First-principles data

Calculations on Se_i^0 in triclinic Sn4GeSSe9 (space group P1) (30-atom simulation cell) with rVV10 yield a greatest distance moved by any host atom of 0.957 angstrom.

Calculations on He_i^0 in cubic LuNi4Cd (space group F-43m) (24-atom simulation cell) with r²SCAN yield a greatest distance moved by any host atom of 0.261 angstrom.

With r²SCAN, we obtain for a neutral Ne interstitial in ScAsO3 (space group R3m) (35-atom cell) a greatest distance moved by any host atom of 0.104 angstrom.

Calculations on Pt_i^0 in trigonal HfTiPtS6 (space group P3m1) (36-atom simulation cell) with HSE06+D3 yield a greatest distance moved by any host atom of 0.346 angstrom.

With r²SCAN, we obtain for V_Cu^0 in tetragonal Ca5Cu2Cd (space group I4/mcm) (32-atom simulation cell) a greatest distance moved by any host atom of 0.159 angstrom.

With r²SCAN, we obtain for V_S^0 (next to 1 Cu) in monoclinic Ba2Cu2HfS5 (space group C2/m) (30-atom simulation cell) a greatest distance moved by any host atom of 0.629 angstrom.

Calculations on V_O^0 in rhombohedral MgLa2MoO6 (space group R-3) (30-atom simulation cell) with r²SCAN yield a greatest distance moved by any host atom of 0.409 angstrom.

Calculations on H_i^0 in monoclinic Ta3TiC3Si (space group Cm) (24-atom simulation cell) with GGA-PBEsol yield a greatest distance moved by any host atom of 0.323 angstrom.

Calculations on Ge_i^0 in trigonal SrMgZn2Ge2 (space group P-3m1) (24-atom simulation cell) with GGA-PBEsol yield a greatest distance moved by any host atom of 1.139 angstrom.

Calculations on O_i^0 in monoclinic AgAl (space group C2/m) (24-atom simulation cell) with r²SCAN yield a greatest distance moved by any host atom of 0.179 angstrom.

With GGA-PBEsol, we obtain for B_i^0 in tetragonal CrPd14Ag (space group P4/mmm) (32-atom simulation cell) a greatest distance moved by any host atom of 0.090 angstrom.

Calculations on O_i^0 in monoclinic Ti5O (space group C2/c) (36-atom simulation cell) with r²SCAN yield a greatest distance moved by any host atom of 0.057 angstrom.

Calculations on a neutral Hf interstitial in Hf3ZrMn2 (space group P4/mmm) (24-atom cell) with GGA-PBEsol yield a greatest distance moved by any host atom of 1.201 angstrom.

With r²SCAN, we obtain for S_i^0 in orthorhombic Cs2CdS2 (space group Ibam) (50-atom simulation cell) a greatest distance moved by any host atom of 0.747 angstrom.

With r²SCAN, we obtain for Ga_i^0 in cubic Ca2AuGa (space group Fm-3m) (32-atom simulation cell) a greatest distance moved by any host atom of 1.294 angstrom.

With HSE, we obtain for Ar_i^0 in rhombohedral SrCa8Sb6 (space group R-3) (30-atom simulation cell) a greatest distance moved by any host atom of 0.067 angstrom.

With r²SCAN, we obtain for O_i^0 in rhombohedral YCuF6 (space group R-3) (32-atom simulation cell) a greatest distance moved by any host atom of 1.149 angstrom.

Calculations on a neutral B vacancy (site 2 of 4) in FeNi5B6 (space group Amm2) (36-atom cell) with r²SCAN yield a greatest distance moved by any host atom of 0.060 angstrom.

Calculations on Ar_i^0 in rhombohedral Ba3FeO4 (space group R-3c) (32-atom simulation cell) with HSE yield a greatest distance moved by any host atom of 0.547 angstrom.

With r²SCAN, we obtain for Co_Ge^0 (9-fold site) in monoclinic La2CoGe2 (space group C2/m) (30-atom simulation cell) a greatest distance moved by any host atom of 0.233 angstrom.

Calculations on a neutral Li interstitial in Ga2Al4AsSb5 (space group Pmm2) (24-atom cell) with r²SCAN yield a greatest distance moved by any host atom of 0.129 angstrom.

With r²SCAN, we obtain for N_i^0 in monoclinic ordered W0.5Mo4.5Ge3 (space group C2) (32-atom simulation cell) a greatest distance moved by any host atom of 0.285 angstrom.

With GGA-PBEsol, we obtain for V_La^0 in trigonal La3Co2In4 (space group P3) (27-atom simulation cell) a greatest distance moved by any host atom of 0.457 angstrom.

With r²SCAN, we obtain for a neutral O interstitial in SrSn2Te3 (space group P-3m1) (24-atom cell) a greatest distance moved by any host atom of 0.416 angstrom.

With r²SCAN, we obtain for Ba_i^0 in tetragonal Ba3Sc2O7 (space group I4/mmm) (24-atom simulation cell) a greatest distance moved by any host atom of 0.456 angstrom.

Calculations on Rb_i^0 in tetragonal RbLaSiC4N8 (space group I-4) (30-atom simulation cell) with r²SCAN yield a greatest distance moved by any host atom of 0.147 angstrom.

With r²SCAN, we obtain for La_i^0 in tetragonal BaLaSb (space group I4/mmm) (30-atom simulation cell) a greatest distance moved by any host atom of 0.326 angstrom.

Calculations on a neutral S interstitial in RbHS (space group R3m) (36-atom cell) with GGA-PBEsol yield a greatest distance moved by any host atom of 1.201 angstrom.

With r²SCAN, we obtain for a neutral Al-on-Ti antisite (14-fold site) in Ti6Al2P (space group P-62m) (54-atom cell) a greatest distance moved by any host atom of 0.045 angstrom.

With HSE, we obtain for V_As^0 in monoclinic NaSeAsS (space group Cc) (32-atom simulation cell) a greatest distance moved by any host atom of 1.428 angstrom.

Calculations on V_Ge^0 (site 5 of 6) in triclinic Sn4Ge3 (space group P1) (28-atom simulation cell) with r²SCAN yield a greatest distance moved by any host atom of 2.201 angstrom.

With r2SCAN+rVV10, we obtain for Te_i^0 in monoclinic MnTe2S6 (space group C2/m) (27-atom simulation cell) a greatest distance moved by any host atom of 0.966 angstrom.